AM05 gives CrW4 (R-3m) (-2% (11-20) biaxial strain) an electronic DOS in a window of about ±0.2 eV centered on the Fermi energy of 0.544 states/eV per atom.
SevenNet-0 (machine-learned potential) predicts that ordered CoGe0.4Si0.6 (P4/mmm) (+2.25% (001) biaxial strain) has a cell volume per atom of 11.7 Å^3/atom.